DFT results

In at the (112̄2)[11̄00] symmetric tilt grain boundary of hcp Ru, one solute atom per 0.95 nm² | RPBE (remark: the same calculation in r2SCAN missed its lab check) | ΔE_seg for the most stable segregation site, bulk Ru substitutional reference (negative = attractive): -0.57 eV